DFT results

According to PET-MAD-S 1.6 (machine-learned potential), trigonal Ta<sub>2</sub>V<sub>2</sub>CN in P-3m1, #164 (remark: without LO-TO splitting) has a top zone-centre optical mode of 651 cm⁻¹. At the MACE-MPA-0 (machine-learned potential) level, trigonal LaSc<sub>2</sub>NO<sub>2</sub> in P-3m1, #164 shows a bulk modulus of 169 GPa. At the r2SCAN+rVV10 level, trigonal GeGaSbSe in P3m1, #156 shows a reciprocal of the direction-averaged inverse hole effective mass of 0.235 m_e. According to MACE-MPA-0 (machine-learned potential), hexagonal NbRuB (niobium ruthenium boride) in P-62m, #189 has a G<sub>Hill</sub> of 116.7 GPa, a polycrystalline Young's modulus (Hill) of 307.2 GPa, an elastic modulus C<sub>11</sub> of 439.9 GPa, an elastic modulus C<sub>12</sub> of 189.7 GPa, an elastic modulus C<sub>13</sub> of 231.3 GPa and an elastic modulus C<sub>33</sub> of 336.9 GPa. At the r²SCAN level, trigonal VInSbF<sub>6</sub> in P3, #143 (+2% isotropic strain within the (0001) plane) shows a magnetization M of 0.33 μB per atom. According to MS1, trigonal Zr<sub>6</sub>CO<sub>2</sub> in P-31m, #162 (remark: doubtful: it includes the strain energy of another functional's geometry) has a ΔE<sub>f</sub> of -1.44 eV per atom. According to r²SCAN, SrCaYAgSe4 in P2/m (+0.8% biaxial strain in the (001) plane) has an atomic volume of 26.6 Å^3/atom. According to PBEsol, orthorhombic Ta<sub>2</sub>Mo intermetallic in Fmmm, #69 has a Poisson's ratio from the Hill-averaged bulk and shear moduli of 0.354, a longitudinal wave speed c<sub>L</sub> in a polycrystal of 4.637 km/s, a speed of sound (shear waves, polycrystal) of 2.204 km/s and a Debye temperature from elastic constants of 288.3 K. At the r²SCAN level, α-vanadia in Pmmn, #59 ((100) in-plane biaxial strain of +3%, no out-of-plane cell relaxation) shows a softest optical mode frequency at q = 0 (negative if unstable) of 71.62 cm⁻¹, an ε<sub>∞</sub> (isotropic average) of 4.816 and a directionally averaged long-wavelength refractive index of 2.195. In the lab, unstrained V2O5 (Pmmn) shows an electronic permittivity of 4 and a refractive index of 2.42. At the HSE06 level, cubic TaRh<sub>7</sub> intermetallic in Fm-3m, #225 shows a Poisson's ratio from the Hill-averaged bulk and shear moduli of 0.254, a longitudinal wave speed c<sub>L</sub> in a polycrystal of 6.214 km/s, a speed of sound (shear waves, polycrystal) of 3.568 km/s and a Debye temperature from elastic constants of 490.8 K. At the HSE06 level, Hg2Zn4S3Se3 in P3m1 (+1% uniaxial strain along [0001]) shows a lattice parameter a of 4.035 Å, a unit cell dimension c of 20.08 Å, a crystallographic density D<sub>x</sub> of 5.839 g/cc, a nearest-neighbor distance averaged over all atoms of 2.422 Å, a minimum distance from Zn to its nearest neighbors of 2.344 Å and a distance from Zn to its farthest first-shell neighbor of 2.481 Å. According to r²SCAN, tetragonal Hf<sub>2</sub>GaSb<sub>3</sub> (hafnium gallium antimonide) in P-4m2, #115 (under 3 GPa pressure) has an atomic volume of 21.5 Å^3/atom.